Simulation summary

crystal	symmetry	method	result
Cu7InCr8O32	P-1	r2SCANh	formation energy -1.41 eV/atom
keithconnite (Pd₂₀Te₇)	-	r2SCAN	elongation of the equilibrium shape 1; flatness of the equilibrium shape 1.027; share of the equilibrium shape on its main form of face 27 %; mean surface energy of the equilibrium shape 0.88 J/m²; formation energy of a 5 nm particle -0.167 eV per atom; sphericity of the equilibrium shape 0.97